Relaxed structures from a DFT study of an O vacancy near the interface of orthorhombic Hf0.5Zr0.5O2(100) on amorphous Al2O3

They can include metastable forms and reference structures, such as a clean host or a free molecule. Learned potentials proposed many of the starting structures, and made any amorphous part.

A periodic cell (Al108Hf50O361Zr50, charge +1, net moment 1 μB), relaxed in HSE06:
569
Lattice="11.3553 11.343 0 -11.2586 11.343 0 0 0 24.4208" pbc="T T T"
O 4.505 10.678 0.03
O -2.742 6.208 0.14
O -7.707 8.168 0.108
O -6.81 10.744 0.089
O -4.966 12.794 0.138
O 6.325 12.839 0.094
O 7.138 15.29 0.067
O 1.375 3.414 0.154
O 3.626 8.143 0.165
O 6.879 8.514 0.225
O 1.353 14.778 0.167
O -4.293 8.821 0.311
O -1.319 10.061 0.336
O 10.145 10.187 0.349
O -6.574 15.691 0.275
O 4.708 15.79 0.265
O -0.214 6.504 0.531
O -2.157 13.535 0.522
O 9.059 13.558 0.516
O -0.333 17.841 0.5
O -9.463 10.997 0.562
O 1.934 11.045 0.583
Zr -4.812 10.86 0.895
Zr 6.397 10.99 0.968
Zr -2.463 4.303 1.143
Zr 4.124 6.313 1.109
Zr 1.976 13.046 1.143
Zr -2.456 15.563 1.098
Zr 4.164 17.705 1.054
Zr -0.23 8.423 1.204
Zr -9.351 13.037 1.161
Zr -0.125 19.713 1.237
Hf 1.018 5.096 1.406
Hf 1.055 16.433 1.427
Hf -3.791 7.275 1.533
Hf -8.013 9.726 1.479
Hf 3.26 9.701 1.457
Hf -1.319 11.891 1.487
Hf -5.698 14.248 1.456
Hf 5.596 14.329 1.468
Hf 9.937 12.01 1.576
Hf -3.607 18.758 1.663
O -7.479 13.135 1.828
O 3.843 13.144 1.84
O 8.185 10.902 1.915
O 6.03 6.247 1.978
O -3.126 10.968 2.003
O 1.612 19.927 2.047
O -0.689 4.038 2.078
O 1.538 8.598 2.069
O -0.674 15.406 2.052
O -5.388 6.232 2.246
O -1.885 7.942 2.404
O -1.775 19.355 2.443
O 0.435 1.155 2.519
O 2.748 5.638 2.508
O -6.198 10.192 2.488
O 5.095 10.193 2.466
O 0.488 12.471 2.477
O -3.927 14.752 2.495
O 2.81 16.982 2.519
O 7.355 14.752 2.567
O -7.451 7.992 2.744
O 6.119 12.526 2.713
O -2.852 17.035 2.719
O 1.619 3.399 2.772
O -2.954 5.678 2.792
O 3.862 7.962 2.757
O -0.687 10.236 2.814
O -5.217 12.583 2.796
O 1.64 14.76 2.761
O -0.653 21.643 2.849
O 0.369 6.384 3.121
O -8.641 10.911 3.142
O -6.365 15.376 3.137
O 0.408 17.786 3.054
O -4.181 8.556 3.18
O 7.135 8.605 3.217
O 2.684 10.892 3.171
O -1.837 13.068 3.199
O 9.443 13.096 3.242
O 4.929 15.296 3.192
Zr -2.471 9.668 3.716
Zr 4.393 11.975 3.738
Zr -0.157 2.903 3.796
Zr 2.091 7.425 3.782
Zr 8.877 9.72 3.789
Zr -6.897 11.957 3.758
Zr -0.139 14.207 3.755
Zr -4.657 16.456 3.78
Zr 2.171 18.771 3.796
Zr -4.724 5.131 3.854
Hf 3.085 4.082 4.095
Hf -1.434 6.371 4.079
Hf -5.972 8.64 4.111
Hf 5.306 8.654 4.113
Hf -10.47 10.909 4.112
Hf 0.835 10.888 4.098
Hf -3.667 13.146 4.069
Hf 7.597 13.199 4.096
Hf 3.115 15.425 4.106
Hf -1.358 17.694 4.097
O 5.465 6.583 4.607
O 7.741 11.136 4.645
O -8.045 13.377 4.628
O 3.232 13.367 4.615
O 1.002 20.207 4.643
O -1.295 4.343 4.672
O -5.859 6.604 4.714
O 0.966 8.859 4.664
O -3.556 11.106 4.662
O -1.231 15.685 4.652
O 0.159 1.289 5.138
O 2.434 5.819 5.105
O -2.075 8.104 5.097
O -6.603 10.382 5.142
O 4.7 10.393 5.135
O 0.216 12.623 5.112
O -4.305 14.89 5.11
O 2.463 17.168 5.114
O -2.023 19.447 5.096
O 6.982 14.89 5.191
O -3.151 17.179 5.341
O 1.329 3.55 5.4
O -3.207 5.834 5.38
O -7.748 8.118 5.39
O 3.586 8.111 5.392
O -0.923 10.37 5.413
O 10.37 10.374 5.426
O -5.421 12.628 5.415
O 5.861 12.643 5.382
O 1.372 14.889 5.4
O -0.166 6.579 5.812
O -4.689 8.85 5.834
O 6.61 8.851 5.83
O -9.197 11.1 5.839
O 2.1 11.09 5.843
O -2.393 13.384 5.818
O 8.895 13.385 5.836
O -6.895 15.635 5.811
O 4.39 15.637 5.829
O -0.111 17.917 5.796
Zr -2.559 4.092 6.422
Zr 4.238 6.346 6.389
Zr -0.293 8.631 6.405
Zr -4.784 10.89 6.418
Zr 6.507 10.9 6.41
Zr -9.298 13.139 6.416
Zr 2.002 13.131 6.404
Zr -2.513 15.429 6.395
Zr 4.283 17.7 6.416
Zr -0.24 19.974 6.412
Hf 0.969 5.148 6.723
Hf -3.537 7.419 6.724
Hf -1.27 11.957 6.719
Hf 10.03 11.972 6.738
Hf -5.761 14.212 6.736
Hf 1.018 16.475 6.727
Hf -3.487 18.763 6.711
Hf -8.036 9.695 6.758
Hf 3.263 9.691 6.757
Hf 5.54 14.222 6.755
O 6.085 6.26 7.223
O -0.72 3.993 7.305
O -5.224 6.263 7.262
O 1.541 8.591 7.304
O -2.978 10.834 7.329
O 8.318 10.83 7.316
O -7.471 13.073 7.311
O 3.831 13.067 7.304
O -0.683 15.339 7.296
O 1.586 19.94 7.3
O 0.465 1.122 7.735
O 2.746 5.677 7.687
O 0.506 12.461 7.722
O -3.996 14.761 7.723
O 2.782 17.01 7.704
O -1.77 7.954 7.768
O -6.251 10.206 7.815
O 5.056 10.208 7.807
O 7.314 14.758 7.764
O -1.721 19.298 7.758
O -2.852 5.675 7.992
O -7.406 7.957 8.009
O 3.908 7.958 8.009
O -0.65 10.205 8.025
O 6.192 12.498 8.045
O -2.807 17.021 7.974
O -0.607 21.554 8.029
O 1.621 3.4 8.055
O -5.114 12.499 8.059
O 1.658 14.739 8.054
O 0.436 17.644 8.443
O 0.398 6.291 8.452
O -4.123 8.522 8.463
O 7.184 8.512 8.454
O -8.609 10.818 8.501
O 2.701 10.813 8.503
O -1.846 13.117 8.475
O 9.464 13.118 8.485
O -6.348 15.335 8.475
O 4.953 15.334 8.487
Zr -4.672 5.158 9.02
Zr 2.138 7.381 9.01
Zr -0.147 14.206 9.047
Zr -4.622 16.5 9.002
Zr 2.176 18.723 9.013
Zr -0.186 2.87 9.055
Zr -2.446 9.709 9.09
Zr 8.852 9.711 9.088
Zr -6.86 11.923 9.064
Zr 4.444 11.922 9.058
Hf -10.473 10.816 9.303
Hf 0.836 10.809 9.3
Hf 3.12 3.997 9.373
Hf -1.407 6.388 9.359
Hf -5.909 8.575 9.415
Hf 5.399 8.573 9.412
Hf -3.636 13.182 9.423
Hf 7.664 13.192 9.427
Hf 3.154 15.343 9.373
Hf -1.365 17.732 9.355
O -5.915 6.536 9.834
O 5.399 6.534 9.822
O 0.956 8.808 9.926
O 3.259 13.311 9.946
O 0.998 20.155 9.922
O -1.222 4.366 10.001
O -3.574 11.167 9.988
O 7.73 11.171 9.981
O -8.047 13.312 9.952
O -1.172 15.711 9.994
O 2.478 5.731 10.233
O 2.512 17.077 10.237
O 0.211 1.197 10.3
O 0.264 12.536 10.287
O -4.204 14.934 10.32
O 7.086 14.934 10.348
O -1.991 8.114 10.421
O -1.944 19.461 10.415
O -3.225 5.883 10.549
O -6.551 10.335 10.518
O 4.757 10.334 10.515
O -3.178 17.23 10.543
O -0.98 10.432 10.632
O 10.32 10.436 10.634
O 1.321 3.483 10.725
O -7.767 8.06 10.665
O 3.548 8.058 10.67
O -5.504 12.691 10.734
O 5.801 12.689 10.726
O 1.367 14.823 10.721
O -4.514 8.898 11.014
O 6.803 8.903 11.006
O -0.164 6.614 11.175
O -9.185 10.929 11.194
O 2.124 10.924 11.199
O -2.353 13.364 11.164
O 8.95 13.368 11.166
O -6.871 15.578 11.223
O 4.419 15.58 11.227
O -0.127 17.958 11.175
Zr -9.384 12.902 11.538
Zr 1.923 12.898 11.53
Zr 4.116 6.274 11.64
Zr 4.155 17.62 11.641
Zr -2.68 4.157 11.662
Zr -0.233 8.754 11.654
Zr -4.783 10.859 11.715
Zr 6.522 10.86 11.712
Zr -2.631 15.504 11.653
Zr -0.191 20.1 11.651
Hf 0.806 5.056 11.896
Hf 0.848 16.394 11.893
Hf -3.425 7.415 11.964
Hf -3.372 18.761 11.967
Hf -7.91 9.537 12.117
Hf 3.401 9.536 12.125
Hf -1.25 11.953 12.184
Hf 10.059 11.959 12.185
Hf -5.93 14.073 12.238
Hf 5.373 14.074 12.229
O -5.4 6.843 12.342
O 5.912 6.85 12.338
O -0.851 4.134 12.658
O 2.365 5.926 12.732
O -2.859 10.675 12.71
O 8.444 10.694 12.725
O -0.814 15.467 12.653
O 2.401 17.282 12.725
O 1.515 8.536 12.796
O -7.844 13.337 12.764
O 3.457 13.333 12.762
O 1.559 19.886 12.786
O 0.383 1.655 12.933
O 0.432 12.989 12.925
O -4.151 14.724 12.965
O 7.147 14.719 12.966
O -2.993 5.705 13.099
O -1.623 8.081 13.126
O -0.18 10.351 13.114
O -2.942 17.053 13.102
O -1.574 19.438 13.132
O -0.131 21.705 13.108
O -6.096 9.786 13.184
O 5.214 9.789 13.182
O -5.146 12.253 13.23
O 6.149 12.253 13.228
O -7.491 7.708 13.433
O 3.825 7.704 13.438
O -3.909 8.244 13.84
O 7.395 8.267 13.831
O -1.884 1.987 13.913
O 1.364 3.881 13.928
Al -5.678 7.806 13.889
Al 5.637 7.806 13.893
O -8.428 10.445 13.9
O 2.881 10.433 13.916
O -1.833 13.315 13.912
Al -0.294 14.328 13.945
O 1.4 15.245 13.885
Al -0.347 2.996 13.953
Al 2.156 18.508 14.046
Al 2.119 7.161 14.053
Al -2.626 9.502 14.081
Al 8.672 9.518 14.093
O -6.843 15.166 14.133
O 4.452 15.158 14.135
Al 2.896 2.926 14.187
Al 1.208 9.905 14.2
Al 2.922 14.277 14.171
Al 1.257 21.262 14.188
Al -3.34 14.074 14.374
Al 7.953 14.066 14.374
O 0.319 6.378 14.468
O 0.358 17.725 14.475
Al -3.634 5.754 14.743
Al -1.128 7.35 14.739
Al -1.076 18.714 14.745
O -5.385 6.09 14.797
O 5.938 6.086 14.791
Al -3.567 17.086 14.756
Al -4.849 11.679 14.861
Al 6.445 11.667 14.856
Al -7.086 9.944 15.006
Al 4.212 9.932 15.033
Al 4.48 5.188 15.211
Al 4.518 16.524 15.21
O 1.597 8.419 15.298
O -3.517 10.553 15.258
O 7.787 10.56 15.289
O 1.63 19.775 15.282
O -3.246 4.149 15.412
Al 0.968 4.977 15.417
O 2.762 5.828 15.368
O -1.269 9.045 15.399
O -3.154 15.485 15.431
Al 1.007 16.314 15.409
O 2.798 17.159 15.36
O -1.223 20.416 15.404
O -6.034 8.523 15.49
O 5.286 8.523 15.498
O 7.042 13.147 15.519
O -4.268 13.171 15.518
O -8.864 13.442 15.546
O 2.335 13.484 15.519
O -0.514 3.9 15.59
O -10.516 10.987 15.63
O 0.782 10.963 15.64
O -0.449 15.208 15.589
O -2.376 6.582 15.74
O -2.335 17.961 15.736
O -6.232 11.305 15.817
O 5.074 11.296 15.832
O -8.071 9.932 16.525
Al -9.547 12.237 16.487
Al 1.689 12.267 16.478
Al -1.962 4.034 16.639
Al -0.283 9.949 16.59
O 3.246 9.905 16.555
Al -0.237 21.33 16.577
Al -1.874 15.311 16.674
Al -3.085 10.293 16.949
Al 2.249 19.981 16.942
O 4.452 4.905 16.966
Al -5.186 8.132 16.993
Al 6.135 8.15 17.005
Al 2.209 8.616 16.967
Al 8.225 10.32 16.986
O 4.488 16.238 16.963
O -2.229 2.361 17.24
O 1.171 5.235 17.239
Al -3.931 13.334 17.218
Al 7.377 13.328 17.215
O 1.2 16.588 17.236
O -3.449 8.618 17.321
O 7.864 8.644 17.343
O -2.181 13.656 17.307
O -4.666 6.45 17.438
O -1.486 10.891 17.433
O 9.837 10.946 17.447
O -4.597 17.803 17.413
Al 2.927 5.666 17.511
Al -6.948 10.964 17.498
Al 4.336 10.984 17.512
Al 2.959 17.005 17.491
O 0.524 1.443 17.703
Al -2.763 6.873 17.691
O -3.975 11.62 17.736
O 0.512 12.754 17.727
Al -2.705 18.217 17.673
O 3.089 7.385 17.837
O 0.703 9.125 17.812
O 7.385 11.646 17.825
O -8.427 11.983 17.849
O 2.856 12.016 17.788
O 3.115 18.728 17.78
O 0.752 20.515 17.795
O -5.968 9.385 17.927
O 6.479 14.545 17.934
Al -5.316 16.223 17.931
Al 5.983 16.19 17.922
O -2.369 5.071 18.005
O 5.316 9.357 17.971
O -4.797 14.574 17.966
O -2.24 16.417 17.995
Al -1.141 1.274 18.108
Al -1.14 12.519 18.24
O -0.99 7.114 18.288
O -0.944 18.507 18.273
Al 0.21 5.824 18.624
Al 0.251 17.208 18.614
O 5.118 11.578 19.035
O -6.196 11.531 19.056
Al -9.579 12.452 19.142
Al 1.713 12.464 19.114
O 3.097 5.334 19.322
Al 0.024 8.306 19.319
O 3.14 16.697 19.314
Al 0.055 19.7 19.285
O 1.195 6.966 19.534
Al -4.328 11.408 19.457
Al 6.938 11.412 19.539
O 1.239 18.373 19.506
Al -6.3 9.241 19.624
O -1.153 2.04 19.749
O 1.642 2.84 19.748
O -3.354 6.802 19.748
Al 4.965 9.201 19.658
O 1.718 14.209 19.74
O -5.413 16.311 19.688
O 5.887 16.271 19.69
O -3.278 18.137 19.691
O -0.497 4.688 19.772
Al 3.034 7.228 19.833
O -1.058 13.481 19.782
O -0.412 16.108 19.825
Al 3.089 18.605 19.759
O -6.341 7.489 19.875
O -8.088 9.218 19.858
O -10.74 11.213 19.888
O 0.514 11.199 19.879
Al -2.303 5.12 19.974
O 3.204 9.195 19.975
O -2.448 11.528 19.958
Al -2.222 16.512 19.979
O 4.999 7.475 20.069
O -1.517 8.899 20.127
O -1.484 20.331 20.095
Al 3.037 3.854 20.233
O 8.745 11.473 20.191
O -6.826 14.147 20.219
O -3.208 3.658 20.333
O -4.421 12.954 20.299
Al 3.094 15.231 20.264
Al 0.035 3.152 20.4
Al -5.036 6.458 20.354
O 6.419 9.948 20.393
O -4.81 9.96 20.355
O 2.822 11.899 20.395
Al -6.805 12.405 20.445
O 6.785 12.939 20.441
O 4.471 14.148 20.388
Al 0.136 14.559 20.421
Al -4.992 14.694 20.382
O -3.14 15.065 20.364
Al 6.357 6.437 20.471
O -8.495 11.911 20.517
Al 4.503 12.366 20.483
Al 6.289 14.703 20.488
Al -1.03 10.586 20.59
Al 10.308 10.668 20.593
Al -2.649 13.328 20.629
Al -9.255 10.271 20.727
Al 1.976 10.316 20.748
Al 8.606 13.274 20.676
O 0.793 8.945 20.948
O 0.81 20.357 20.94
Al -2.464 19.138 21.077
Al -2.417 7.687 21.167
O -2.001 5.985 21.581
O -1.914 17.48 21.559
O 3.062 7.048 21.827
O 3.013 18.553 21.811
O 2.514 4.236 21.943
O 2.507 15.698 21.941
O 7.251 8.279 21.953
O 4.919 11.37 21.972
O -6.239 11.606 21.958
O 0.177 2.755 22.122
O -4.937 6.253 22.084
Al -4.959 10.251 22.095
O 0.266 14.139 22.14
O -4.566 17.133 22.081
O -3.567 8.66 22.172
Al 6.303 10.004 22.152
O -5.2 14.573 22.229
O -0.945 10.624 22.337
O 6.254 14.854 22.307
Al 0.339 8.116 22.419
O -8.584 10.13 22.439
O 10.503 10.828 22.36
O -2.517 13.371 22.41
O 8.776 13.402 22.448
Al 0.221 19.55 22.363
O 0.463 6.349 22.459
O -6.064 8.891 22.495
O 2.09 10.69 22.49
O 0.424 17.805 22.484
Al 2.091 5.827 22.662
Al 2.093 17.303 22.651
O -1.563 19.701 22.691
O -1.396 8.031 22.839
Al -7.762 8.574 22.804
Al 1.763 2.938 22.915
Al 1.848 14.365 22.943
Al 4.182 7.835 22.953
Al -7.594 11.479 23.116
Al -4.823 7.774 23.152
Al -2.277 9.72 23.232
Al 3.551 11.468 23.161
Al -1.263 6.05 23.301
Al 7.005 7.161 23.314
Al 9.177 9.99 23.272
O 7.531 10.647 23.285
O -3.788 10.853 23.31
Al -4.034 13.69 23.321
Al -5.406 16.03 23.279
Al -1.24 17.32 23.254
O -8.533 12.925 23.407
Al -1.059 13.803 23.426
Al 7.318 13.842 23.402
Al 6.06 16.309 23.416
Al -1.125 2.509 23.455
O 2.896 13.085 23.485
Al 0.613 10.752 23.581
O 5.256 6.559 23.681
O -1.318 15.603 23.745
O -1.294 4.273 23.799
O 0.794 20.299 23.817
Al 0.463 22.118 23.849
O 0.803 8.95 23.869
O -0.036 12.403 24.186
O -0.106 1.166 24.292
O -5.46 6.609 24.315
O -4.157 15.21 24.349
O -2.917 17.688 24.316
O 2.413 5.805 24.379
O 2.376 17.21 24.387
